DFT results

Task: estimate the HSE06 result for interstitial H near SiO$_{2}$-covered polar faces of GaN (1.5 Å into the amorphous SiO2 from interface 1, the Ga face, (0001), of GaN against SiO2, bonded to 1 O at charge +1, bonded to 1 Ga at charge -1) (remark: one site in one model; the H stays a proton, with its electrons on the stack's own atoms; this method missed its lab check).
Answer: isotropic Ga-69 hyperfine coupling of the atom with the most spin (charge state 0) 3256.9 MHz

Task: estimate the HSE06 result for an O monovacancy close to the am-Al$_{2}$O$_{3}$/beta-Ga$_{2}$O$_{3}$($\bar{2}$01) heterointerface (site 6.0 Å inside β-Ga$_{2}$O$_{3}$, measured from interface 1, coordinated by 4 Ga) (remark: one site in one model; this method missed its lab check).
Answer: isotropic Ga-69 hyperfine coupling of the atom with the most spin (charge state +1) 1728.4 MHz

Task: estimate the HSE06 result for a V_As defect in the vicinity of the interface between HfO$_{2}$ and the Ga-terminated (001) surface of GaAs (d = 7.6 Å from interface 1 on the GaAs side, upper GaAs (001) face with cation termination contacting HfO$_{2}$, 4×Ga coordination) (remark: one site in one model; this method missed its lab check).
Answer: isotropic Ga-69 hyperfine coupling of the atom with the most spin (charge state -2) 980.2 MHz

Q: What does HSE06 give for Al$_{2}$O$_{3}$/In$_{0.5}$Ga$_{0.5}$As(110) with Ga_As near the interface (5.1 Å from interface 1 toward the In$_{0.5}$Ga$_{0.5}$As bulk, top (110) In$_{0.5}$Ga$_{0.5}$As/Al$_{2}$O$_{3}$ boundary, bonds to 2 Ga + 2 In) (remark: one site in one model; this method missed its lab check)?
A: The isotropic Ga-69 hyperfine coupling of the atom with the most spin (charge state +1) is -72.0 MHz.

Q: What does HSE06 give for O on N's site with added H near the interface of pseudomorphic Al0.25Ga0.75N on GaN(0001) (3.4 Å into the Al0.25Ga0.75N from interface 1, the Ga face, (0001), of GaN against Al0.25Ga0.75N) (remark: one site in one model; this method missed its lab check)?
A: The isotropic Ga-69 hyperfine coupling of the atom with the most spin (charge state +1) is 1340.4 MHz.

Q: What does HSE06 give for nitrogen vacancy near the interface of (0001)-oriented Al$_{0.25}$Ga$_{0.75}$N with Al$_{2}$O$_{3}$ (Al$_{0.25}$Ga$_{0.75}$N (000$\bar{1}$) N-face against Al$_{2}$O$_{3}$, interface 2, 6.1 Å into Al$_{0.25}$Ga$_{0.75}$N, site bonded to 4 Ga) (remark: one site in one model; this method missed its lab check)?
A: The isotropic Ga-69 hyperfine coupling of the atom with the most spin (charge state +2) is 162.8 MHz.

Task: estimate the HSE06 result for nitrogen vacancy near the interface of (0001)-oriented GaN with Al$_{2}$SiO$_{5}$ (4.1 Å deep in GaN from interface 1, the Ga-polar (0001) face of GaN in contact with Al$_{2}$SiO$_{5}$, 4-fold Ga coordinated) (remark: one site in one model; this method missed its lab check).
Answer: isotropic Ga-69 hyperfine coupling of the atom with the most spin (charge state +2) 117.6 MHz

Task: estimate the HSE06 result for an Al vacancy close to the Si$_{3}$N$_{4}$/Al$_{0.25}$Ga$_{0.75}$N interface for the two polar orientations of Al$_{0.25}$Ga$_{0.75}$N (IF 1, metal-face (0001) Al$_{0.25}$Ga$_{0.75}$N against Si$_{3}$N$_{4}$, depth 5.8 Å in Al$_{0.25}$Ga$_{0.75}$N, NN: 4 N) (remark: one site in one model; the defect moves or rebonds away from this site; this method missed its lab check).
Answer: isotropic Ga-69 hyperfine coupling of the atom with the most spin (charge state +2) 315.7 MHz

Task: estimate the HSE06 result for V_As close to the interface of Al$_{2}$O$_{3}$ and As-terminated GaAs(001) (6.5 Å into the GaAs from interface 1, the upper As-terminated (001) face of GaAs against Al2O3, at a site bonded to 4 Ga) (remark: one site in one model; this method missed its lab check).
Answer: isotropic Ga-69 hyperfine coupling of the atom with the most spin (charge state 0) 1858.1 MHz